Computed values

* LiCa₂NTe (space group P4/mmm), Pb_{Li}, 1 out of 6: GGA-PBEsol calculated gap between filled and empty levels 0.000 eV
* Bi₅SbTe₉ (space group P3m1), Sbᵢ[0], 45-atom host supercell: PBEsol+D3(BJ) calculated gap between filled and empty levels 0.000 eV, calculated widest gap near the Fermi level 0.217 eV